DFT results

50.4Al2O3-49.6BaO glass (mol%) was studied in r2SCAN+rVV10 (remark: a learned potential made the glass; this method failed its lab check; its conductivities tend to be low), where its 100 K thermal conductivity by the Allen-Feldman (AF) method equals 0.343 W/mK, its 150 K thermal conductivity by the Allen-Feldman (AF) method equals 0.477 W/mK, its 200 K thermal conductivity by the Allen-Feldman (AF) method equals 0.572 W/mK, its 250 K thermal conductivity by the Allen-Feldman (AF) method equals 0.640 W/mK, its 400 K thermal conductivity by the Allen-Feldman (AF) method equals 0.753 W/mK and its 500 K thermal conductivity by the Allen-Feldman (AF) method equals 0.789 W/mK.
Ge24Se76 glass was studied in r2SCAN+rVV10 (remark: a learned potential made the glass), where its electronic dielectric constant equals 6.27 and its static dielectric constant equals 8.00.